| Formula | Case | Theory | Remark | Result |
|---|---|---|---|---|
| GaAs | pair made of substitutional Sn on the Ga site and substitutional Be on the Ga site, charge 0 | DFT-r2SCAN | such values missed their lab check, which had only other elements; one k-point can split like atoms by about 0.3 eV | initial-state contribution to the Ga 2p XPS binding-energy shift from the pristine crystal, averaged over 2 atoms 4.4 Å from the defect centre -0.06 eV; initial-state contribution to the Ga 2p XPS binding-energy shift from the pristine crystal, averaged over 4 atoms 5.2 Å from the defect centre -0.08 eV; initial-state Ga 2p core-level binding energy shift relative to the pristine crystal for an atom 5.9 Å from the defect center -0.10 eV; initial-state Ga 2p core-level binding energy shift relative to the pristine crystal for an atom 6.1 Å from the defect center 0.11 eV |
| GaN | interstitial W atom, charge 0 | DFT-r2SCAN | such values missed their lab check, which had only other elements; metastable, as the same atoms form a lower defect | initial-state Ga 2p core-level binding energy shift relative to the pristine crystal for an atom 3.7 Å from the defect center 0.16 eV |